Calculated properties

- Sr₂La₄Sn₃O₂ (I4/mmm), (101) surface plane, 4.8 Å film: DFT-r2SCAN ionization energy 2.17 eV
- Mg₂CuAs₂O₈ (P1̄), (001) surface plane, 18.6 Å film: r²SCAN+D3(BJ)-ATM ionization energy 7.59 eV